First-principles data

Formula  Symmetry  System  Method  Remark  Result
rhombohedral IGZO  R3m  Pb-on-Ga substitution (Pb_{Ga}), orientationally averaged, ordered configuration, 1×10²⁰ cm⁻³ defects in the +1 charge state, without scattering by free carriers  r2SCAN + T-matrix and Boltzmann transport  this method missed its lab check on dopants that give free carriers; the defect's scattering is probably a little low; the real, disordered material conducts heat much less well  lattice thermal conductivity at 300 K (free paths limited by boundaries to 20 nm) 4.80 W/(m K); lattice thermal conductivity at 300 K (free paths limited by boundaries to 100 nm) 7.78 W/(m K); lattice thermal conductivity at 300 K (free paths limited by boundaries to 1000 nm) 12.5 W/(m K)
4H-carborundum  -  Pt in an interstitial position (Pt_{i}), direction-averaged, 4H stacking, 1 × 10²⁰ uncharged defects per cm³  PBEsol (partly with r2SCAN force constants) + T-matrix and Boltzmann transport  the same calculation in r2SCAN missed its lab check; from a small supercell, whose images affect the defect strongly  lattice thermal conductivity at 300 K (free paths limited by boundaries to 20 nm) 21.3 W/(m K); lattice thermal conductivity at 300 K (free paths limited by boundaries to 100 nm) 38.8 W/(m K); lattice thermal conductivity at 300 K (free paths limited by boundaries to 1000 nm) 53.5 W/(m K)
beta-trisilicon tetranitride  P6_3/m  C in an interstitial position (C_{i}), -2 charge state, 1 × 10²⁰ defects per cm³, excluding scattering by free carriers, isotropic average  r2SCAN + T-matrix and Boltzmann transport  this method missed its lab check on dopants that give free carriers; the defect's scattering is probably a little low; this method makes the pure crystal's conductivity far too high  lattice thermal conductivity at 300 K (free paths limited by boundaries to 20 nm) 17.3 W/(m K); lattice thermal conductivity at 300 K (free paths limited by boundaries to 100 nm) 32.2 W/(m K); lattice thermal conductivity at 300 K (free paths limited by boundaries to 1000 nm) 52.5 W/(m K)
rutile tin(IV) oxide  P4_2/mnm  Li in an interstitial position (Li_{i}), defects of charge +1, no scattering by free electrons or holes, mean over crystal directions  PBEsol (partly with r2SCAN force constants) + T-matrix and Boltzmann transport  the same calculation in r2SCAN missed its lab check on dopants that give free carriers; the defect's scattering is probably a little low  lattice thermal conductivity at 300 K (1e17 defects/cm³) 38.4 W/(m K); lattice thermal conductivity at 300 K (1e18 defects/cm³) 38.3 W/(m K); lattice thermal conductivity at 300 K (1e19 defects/cm³) 37.6 W/(m K); lattice thermal conductivity at 300 K (1e20 defects/cm³) 32.9 W/(m K); lattice thermal conductivity at 300 K (1e21 defects/cm³) 19.3 W/(m K)
cubic diamond (carbon)  -  substitutional La impurity (La_{C}), neutral charge state with 1 unpaired electron  PBEsol (partly with r2SCAN force constants) + T-matrix and Boltzmann transport  the same calculation in r2SCAN missed its lab check; leaves out scattering by the defect's spin or reorientation; rough, as it's largely extrapolated to long waves; rough, as its electronic state depends on the k-points; the force constants are rough; sensitive to a small gap between the defect's levels  lattice thermal conductivity at 300 K (1e21 defects/cm³) 80.0 W/(m K)